Calculated properties

monoclinic Ni3Cu7 (space group C2/m); r2SCAN; mass per unit volume: 9.33 g/cm³; energy above the convex hull of competing phases: 38 meV/atom; cohesive energy of the solid: 4.07 eV per atom; DOS at the Fermi level: 0.52 per eV per atom
hexagonal PrInO3 (space group P6_3cm); the study of doping limits (r2SCAN, against HSE06's band edges); n-type pinning energy below the CBM: -0.71 eV; p-type Fermi-level pinning energy above the valence-band maximum: 0.93 eV; lower of the n-type and p-type doping limits: -0.71 eV
Ta18GaGe11 (space group C2), no spin; r2SCAN; mean atomic volume: 16 Å3/atom
Mg4Ag3Tl (space group P4/mmm); r2SCAN; mean atomic volume: 19 Å3/atom
orthorhombic BiCrO3; r2SCAN; net magnetization: 0.0 Bohr magnetons per atom [lab value: BiCrO3 (C2/c): saturation moment per atom = 0.01 μB (in a saturating field, approximate weak net moment of antiferromagnet, below 120 K)]
monoclinic PbZn11Mo12O48 (space group C2); HSE06; formation energy per atom: -1.8 eV per atom
MgAl2O4 spinel (space group Fd-3m); r2SCAN, without spin-orbit coupling, over all directions; electron effective mass m*: 0.40 m_0
orthorhombic Ni13Ir3 (space group Amm2); r2SCAN, for its lowest face; surface energy: 2.11 J m-2; workfunction ϕ: 5.05 eV
Li2SiO3 (space group Cmc21); G0W0@r2SCAN; calculated G0W0 band gap: 8.98 eV
cubic PuGe3 (space group Pm-3m); r2SCAN; mass per unit volume: 9.94 g/cm³; energy above the convex hull of competing phases: 16 meV/atom; cohesive energy of the solid: 4.11 eV per atom; DOS at the Fermi level: 0.79 per eV per atom [lab value: density = 10.07 g/cm³ (AuCu3 type, X-ray)]
Cu2MoO4 (space group I41/amd); HSE06; mean atomic volume: 17 Å3/atom
monoclinic Ag2PbHgTe3S (space group Cm), (001) facet; r2SCAN+rVV10; E_surf: 0.3 J m-2
LaSb3O9 (space group Cmcm); r2SCAN; elastic shear modulus: 62 GPa; elastic modulus: 163 GPa
tetragonal Sr3Ga2O6 (space group I4/mmm); r2SCAN+rVV10; calculated direct band gap: 2.54 eV
hexagonal La3AgSnS7 (space group P6_3), (10-11) facet; r2SCAN (remark: may be polar); E_surf: 0.7 J m-2
orthorhombic Hf3O3N2 (space group Cmcm); r2SCAN; formation energy per atom: -3.0 eV per atom
CaZrGe2O7 (space group C2); HSE06; calculated band-gap energy: 6.0 eV
hexagonal HoMn6Ge6 (space group P6/mmm); r2SCAN (remark: 4f moments left out); net magnetization: 0.0 Bohr magnetons per atom
HfZr3N2 (space group P-3m1), no spin; r2SCAN; mass per unit volume: 8.22 g/cm³; cohesive energy of the solid: 6.85 eV per atom; DOS at the Fermi level: 0.886 per eV per atom
monoclinic K3NaW2O8 (space group C2/c); G0W0@r2SCAN; calculated G0W0 band gap: 7.82 eV
trigonal Ba3CaSn2O6 (space group P-3m1); the study of doping limits (r2SCAN, against HSE06's band edges); p-type Fermi-level pinning energy above the valence-band maximum: 0.96 eV
rhombohedral IrO3 (space group R-3c), (11-20) facet; r2SCAN (remark: on (11−20), next to Ir and O); r2SCAN energy of H2 fragments coadsorbed on neighboring sites: -1.27 eV
SrZn15Si8O32 (space group P1); r2SCANh; formation energy per atom: -2.3 eV per atom
cubic BaPtAs (space group P2_13), (210) facet; r2SCAN (remark: on (210), C next to Pt, O to Ba); energy barrier for CO2 dissociation from the molecularly adsorbed state (r²SCAN): 1.36 eV; r2SCAN energy of CO2 fragments coadsorbed on neighboring sites: -0.54 eV; CO2 dissociation TS energy (r2SCAN): -0.07 eV